Calculated properties

Compound	Symmetry	Theory	Result
Ga2ZnIr2	P4/mbm	r2SCAN	interband ε2 (0.5 eV) 61; interband ε2 (0.75 eV) 41; interband ε2 (1 eV) 22; interband ε2 (1.25 eV) 16; interband ε2 (1.5 eV) 19; interband ε2 (2 eV) 14
UFe8Al4	I4/mmm	r2SCAN	interband ε2 (3 eV) 14; interband ε2 (5 eV) 7.5
C15 Al2Pu	-	r2SCAN	interband ε2 (0.5 eV) 80; interband ε2 (0.75 eV) 53; interband ε2 (1 eV) 38; interband ε2 (1.25 eV) 34; interband ε2 (1.5 eV) 26; interband ε2 (2 eV) 20
Ga12IrCa2	P4/mmm	r2SCAN	interband ε2 (0.5 eV) 46; interband ε2 (0.75 eV) 42; interband ε2 (1 eV) 34; interband ε2 (1.25 eV) 27; interband ε2 (1.5 eV) 29; interband ε2 (2 eV) 26
Cu4YCaSi4	P4/mmm	r2SCAN	interband ε2 (0.5 eV) 28; interband ε2 (0.75 eV) 26; interband ε2 (1 eV) 25; interband ε2 (1.25 eV) 16; interband ε2 (1.5 eV) 13; interband ε2 (2 eV) 13
ZnCuPt	Imm2	r2SCAN	interband ε2 (0.5 eV) 20; interband ε2 (0.75 eV) 19; interband ε2 (1 eV) 22; interband ε2 (1.25 eV) 18; interband ε2 (1.5 eV) 17; interband ε2 (2 eV) 16
SnPt4Sr	F-43m	r2SCAN	interband ε2 (0.5 eV) 91; interband ε2 (0.75 eV) 27; interband ε2 (1 eV) 35; interband ε2 (1.25 eV) 43; interband ε2 (1.5 eV) 33; interband ε2 (2 eV) 29
Al5MnZr	P4/mmm	r2SCAN	interband ε2 (0.5 eV) 49; interband ε2 (0.75 eV) 45; interband ε2 (1 eV) 41; interband ε2 (1.25 eV) 33; interband ε2 (1.5 eV) 32; interband ε2 (2 eV) 22
Zr4C3As	P63/mmc	r2SCAN	interband ε2 (0.5 eV) 16; interband ε2 (0.75 eV) 18; interband ε2 (1 eV) 22; interband ε2 (1.25 eV) 38; interband ε2 (1.5 eV) 20; interband ε2 (2 eV) 12
MoNb8	I4/mmm	r2SCAN	interband ε2 (3 eV) 19; interband ε2 (5 eV) 21
Ir2SrSi2	Fddd	r2SCAN	interband ε2 (3 eV) 10; interband ε2 (5 eV) 7.5
NaAg2Br4	Imma	r2SCAN+rVV10	interband ε2 (3 eV) 0.43; interband ε2 (5 eV) 2.8